Computed values

When the band of the O-H stretch of hydrogen-bonded OH bonded to Si (5 modes per cell) on α-quartz SiO2(10-10) with 7.6 vicinal silanols per nm² (slab model with a cell area of 1.3 nm²) is calculated with rev-vdW-DF2, the mean length of the stretching bonds is 0.994 Å. When a substitutional Au impurity at the Ga site (Au$_{\mathrm{Ga}}$) in ZnInGaO$_4$ (indium gallium zinc oxide) (R3m, No. 160) (ordered structure, neutral defects, concentration 1 × 10²⁰ cm⁻³, directionally averaged) is calculated with r2SCAN + T-matrix and Boltzmann transport (remark: this method missed its lab check; the real, disordered material conducts heat much less well; probably a little high, from the phonon mesh), the reduction of the lattice thermal conductivity at 300 K is 30 % and the added thermal resistivity at 300 K is 18 m K/kW. When an I atom (in HfI3; bonded to Hf) of reacted HfI4 (split into HfI3 (on Hf and O) and I (on Hf)) on hydroxylated monoclinic HfO2(-111), with 2.3 terminal OH and 2.3 bridging OH per nm² (coverage 0.76 per nm²) is calculated with r2SCAN ΔSCF on r2SCAN+rVV10 geometries (remark: not checked against measurements; other products may be lower), the core-level I 3d5/2 binding-energy shift (relative to I bonded to Hf in gaseous HfI4) is -2.06 eV, the initial-state part of the I 3d5/2 shift (relative to I bonded to Hf in gaseous HfI4) is -1.20 eV and the final-state (screening) part of the I 3d5/2 shift (relative to I bonded to Hf in gaseous HfI4) is -0.86 eV. We ran a mean-field microkinetic model on optB88-vdW//rev-vdW-DF2 (worse than guessing on published processes) on the CpIr(C2H4)2–purge–SiH$_3$N(CH$_3$)$_2$–purge sequence for thermal ALD of IrSi on the Si-terminated IrSi(011) substrate (lattice constants b < a < c) (doses: 10 Pa for 2 s then 100 Pa for 10 s, with 5 s purges) (remark: this model missed its lab check; growth from the precursor alone may be false; the model has no sink for the precursor's carbon, so any that stays limits growth; self-limited growth, off the film's composition) and found that its net Ir growth per cycle (400 °C) is 6.6 atoms/nm² and its net Si growth per cycle (400 °C) is 11 atoms/nm².